Computed values

Crystal  Case  Functional  Remark  Vertical level above valence band of amorphous Al2O3 (charge -1 to 0) [eV]  Relaxation energy after the vertical transition (charge -1 to 0) [eV]  Mass-weighted displacement ΔQ between the charge states (0/-1) [amu^½ Å]
H interstitial near the amorphous Al₂O₃/amorphous SiO₂ interface  3.5 Å into the amorphous SiO2 from interface 2, bonded to 1 O at charge +1, bonded to 2 Al at charge -1  DFT-HSE06  one site in one model; a metastable level; its depth differs with its charge; this method missed its lab check; includes rebonding  -0.10  2.37  13.9